Computed values

Within r²SCAN, In_i near the a-HfO₂/a-In₃GaZn₂O₈ interface (5.3 Å into the amorphous HfO2 from interface 1, bonded to 6 O at charge +3, bonded to 1 Hf + 4 O at charge +1) (remark: one site in one model; one charge is only metastable; includes a wider rearrangement of the stack; the defect moves or rebonds away from this site; not converged with the cell's size; its depth differs with its charge; the same calculation in HSE06 missed its lab check) is found to have a (+3/+2) charge transition level above the VBM of amorphous In₃GaZn₂O₈ of 1.86 eV and a (+3/+1) charge transition level above the VBM of amorphous In₃GaZn₂O₈ of 1.56 eV.
Zn replacing Al near the interface of an amorphous Al₂O₃ layer on amorphous In₃GaZn₂O₈ (d = 1.2 Å from interface 2 into a-Al₂O₃, local coordination 4 × O) was studied in HISS (remark: one site in one model; a metastable level in HSE06; involves a charge at which the stack's own anions bond to each other; the same calculation in HSE06 missed its lab check), where its (+1/0) charge transition level above the VBM of amorphous In₃GaZn₂O₈ equals 1.47 eV.